Computed values

At the r2SCAN-D4//ωB97X-D3(BJ) level, the gas-phase dissociative ionization e⁻ + SnCl3(hfac) → SnCl3⁺ + hfac + 2 e⁻ (hfac: hexafluoroacetylacetonato) (remark: not checked against measurements) shows a thermochemical onset at 0 K of 11.72 eV.
At the HSE06 ΔSCF on r2SCAN geometries level, an O atom (neighbours Zn at 1.87 Å (which has 3 O), Zn at 1.94 Å (4 O), Zn at 2.03 Å (4 O), Zn at 2.14 Å (4 O); 2.28 Å from the defect) at an O vacancy (charge +2; the missing O was bonded to 1 In and 2 Zn; nearest metals Zn at 2.1 Å, Zn at 2.1 Å, In at 2.5 Å, In at 3.4 Å and Zn at 3.5 Å) in amorphous In-Zn-O with In:Zn = 1:1 (remark: not checked against measurements; a learned potential made the glass; without the cell's charged background, about 0.2 eV higher per unit of positive charge) shows a core-electron binding energy shift ΔCEBE of O 1s from the O mean in the defect-free film of 0.62 eV.